At the DD-RSH-CAM level, the Ru interstitial in sinoite (Si2ON2) shows a r_min(Ru–N), charge state q = -3 of 2.15 Å. According to r²SCAN, the Ru interstitial in w-AlN has a r_min(Ru–N), charge state q = +3 of 2.02 Å, a r_min(Ru–N), charge state q = +2 of 2.15 Å, a r_min(Ru–N), charge state q = +1 of 2.24 Å, a r_min(Ru–N), charge state q = 0 of 2.18 Å, a r_min(Ru–N), charge state q = -1 of 1.97 Å and a r_min(Ru–N), charge state q = -2 of 2.07 Å. According to HSE, substitutional Ru on the Al site in GaAl7N8 (space group Cm) (atomically ordered alloy, substitution at the 4b Wyckoff site, 4 neighbouring N atoms, average site–N distance 1.89 Å) has a r_min(Ru–N), charge state q = -1 of 2.09 Å, a displacement of Ru from the lattice site in charge state -1 of 0.18 Å, a r_min(Ru–N), charge state q = -2 of 2.17 Å and a displacement of Ru from the lattice site in charge state -2 of 0.23 Å.